Simulation summary

Within DFT-LDA, ordered Al0.5Ga0.5P (P-4m2) is found to have an energy of mixing from GaP and AlP in the F-43m structure of 2.814 meV/atom.